{"formula": "MnPt intermetallic", "sg": "P4/mmm", "xc": "r²SCAN", "ωp,mid/ωp,max (principal values)": 1, "solar-weighted absorptance of a planar surface [%]": 39, "visible light transmission (VLT) at 10 nm film thickness [%]": 9, "quasi-static Q_LSPR (−ε1/ε2) at 633 nm": 0.00, "R(633 nm) [%]": 67, "reflectivity difference ΔR between polarisations at λ = 633 nm [points]": 9}
{"formula": "LaNiGe2", "sg": "Cmcm", "xc": "r²SCAN", "ωp,mid/ωp,max (principal values)": 0.98, "solar-weighted absorptance of a planar surface [%]": 47, "visible light transmission (VLT) at 200 nm film thickness [%]": 0.00, "quasi-static Q_LSPR (−ε1/ε2) at 555 nm": 0.00, "R(555 nm) [%]": 47, "reflectivity difference ΔR between polarisations at λ = 555 nm [points]": 11}
{"formula": "Co2MnSn intermetallic", "sg": "Fm-3m", "xc": "r²SCAN", "ωp,mid/ωp,max (principal values)": 1, "solar-weighted absorptance of a planar surface [%]": 49, "visible light transmission (VLT) at 200 nm film thickness [%]": 0.00, "quasi-static Q_LSPR (−ε1/ε2) at 555 nm": 0.00, "R(555 nm) [%]": 49, "reflectivity difference ΔR between polarisations at λ = 555 nm [points]": 0}
{"formula": "Nb4SnC2", "sg": "Cmcm", "xc": "r²SCAN", "ωp,mid/ωp,max (principal values)": 0.83, "solar-weighted absorptance of a planar surface [%]": 42, "visible light transmission (VLT) at 10 nm film thickness [%]": 23, "quasi-static Q_LSPR (−ε1/ε2) at 633 nm": 0.06, "R(633 nm) [%]": 57, "reflectivity difference ΔR between polarisations at λ = 633 nm [points]": 4}
{"formula": "CaAcZn2 intermetallic", "sg": "Fm-3m", "xc": "r²SCAN", "ωp,mid/ωp,max (principal values)": 1, "solar-weighted absorptance of a planar surface [%]": 36, "visible light transmission (VLT) at 10 nm film thickness [%]": 21, "quasi-static Q_LSPR (−ε1/ε2) at 300 nm": 0.361, "R(300 nm) [%]": 45, "reflectivity difference ΔR between polarisations at λ = 300 nm [points]": 0}
{"formula": "Sc4CoNi2 intermetallic", "sg": "R-3m", "xc": "r²SCAN", "ωp,mid/ωp,max (principal values)": 0.98, "solar-weighted absorptance of a planar surface [%]": 47, "visible light transmission (VLT) at 200 nm film thickness [%]": 0.00, "quasi-static Q_LSPR (−ε1/ε2) at 555 nm": 0.00, "R(555 nm) [%]": 42, "reflectivity difference ΔR between polarisations at λ = 555 nm [points]": 2}
{"formula": "scandium ruthenium boride (ScRu2B3)", "sg": "Cmcm", "xc": "r²SCAN", "ωp,mid/ωp,max (principal values)": 0.64, "solar-weighted absorptance of a planar surface [%]": 48, "visible light transmission (VLT) at 10 nm film thickness [%]": 15, "quasi-static Q_LSPR (−ε1/ε2) at 633 nm": 0.00, "R(633 nm) [%]": 50, "reflectivity difference ΔR between polarisations at λ = 633 nm [points]": 12}
{"formula": "MnNi4Zn3 intermetallic", "sg": "I4/mmm", "xc": "r²SCAN", "ωp,mid/ωp,max (principal values)": 0.74, "solar-weighted absorptance of a planar surface [%]": 36, "visible light transmission (VLT) at 10 nm film thickness [%]": 26, "quasi-static Q_LSPR (−ε1/ε2) at 633 nm": 0.36, "R(633 nm) [%]": 61, "reflectivity difference ΔR between polarisations at λ = 633 nm [points]": 5}
{"formula": "Hf4C3N", "sg": "R-3m", "xc": "r²SCAN", "ωp,mid/ωp,max (principal values)": 1, "solar-weighted absorptance of a planar surface [%]": 55, "visible light transmission (VLT) at 10 nm film thickness [%]": 48, "quasi-static Q_LSPR (−ε1/ε2) at 800 nm": 0.00, "R(800 nm) [%]": 37, "reflectivity difference ΔR between polarisations at λ = 800 nm [points]": 4}
{"formula": "ScSn3 intermetallic", "sg": "Pm-3m", "xc": "r²SCAN", "ωp,mid/ωp,max (principal values)": 1, "solar-weighted absorptance of a planar surface [%]": 25, "visible light transmission (VLT) at 10 nm film thickness [%]": 14, "quasi-static Q_LSPR (−ε1/ε2) at 633 nm": 0.53, "R(633 nm) [%]": 70, "reflectivity difference ΔR between polarisations at λ = 633 nm [points]": 0}
{"formula": "Y2Co3 intermetallic", "sg": "Cmce", "xc": "r2SCAN+rVV10", "ωp,mid/ωp,max (principal values)": 0.70, "solar-weighted absorptance of a planar surface [%]": 46, "visible light transmission (VLT) at 10 nm film thickness [%]": 21, "quasi-static Q_LSPR (−ε1/ε2) at 1550 nm": 0.00, "R(1550 nm) [%]": 59, "reflectivity difference ΔR between polarisations at λ = 1550 nm [points]": 10}
{"formula": "TaW7", "sg": "P4/mmm", "xc": "r2SCAN+rVV10", "ωp,mid/ωp,max (principal values)": 1, "solar-weighted absorptance of a planar surface [%]": 38, "visible light transmission (VLT) at 10 nm film thickness [%]": 19, "quasi-static Q_LSPR (−ε1/ε2) at 1064 nm": 0.22, "R(1064 nm) [%]": 65, "reflectivity difference ΔR between polarisations at λ = 1064 nm [points]": 3}
{"formula": "hafnium germanide (Hf5Ge3)", "sg": "P63/mcm", "xc": "r²SCAN", "ωp,mid/ωp,max (principal values)": 0.66, "solar-weighted absorptance of a planar surface [%]": 48, "visible light transmission (VLT) at 10 nm film thickness [%]": 21, "quasi-static Q_LSPR (−ε1/ε2) at 250 nm": 0.00, "R(250 nm) [%]": 39, "reflectivity difference ΔR between polarisations at λ = 250 nm [points]": 8}
{"formula": "Ti4NiBi2 intermetallic", "sg": "I4/mcm", "xc": "r2SCAN+rVV10", "ωp,mid/ωp,max (principal values)": 1, "solar-weighted absorptance of a planar surface [%]": 45, "visible light transmission (VLT) at 10 nm film thickness [%]": 23, "quasi-static Q_LSPR (−ε1/ε2) at 633 nm": 0.00, "R(633 nm) [%]": 53, "reflectivity difference ΔR between polarisations at λ = 633 nm [points]": 1}
{"formula": "GaSn2Bi intermetallic", "sg": "R3m", "xc": "r2SCAN+rVV10", "remark": "only rough, in a semimetal", "ωp,mid/ωp,max (principal values)": 1}
{"formula": "CaMgAl intermetallic", "sg": "Cmcm", "xc": "r²SCAN", "ωp,mid/ωp,max (principal values)": 0.71, "solar-weighted absorptance of a planar surface [%]": 30, "visible light transmission (VLT) at 10 nm film thickness [%]": 32, "quasi-static Q_LSPR (−ε1/ε2) at 633 nm": 0.89, "R(633 nm) [%]": 70, "reflectivity difference ΔR between polarisations at λ = 633 nm [points]": 15}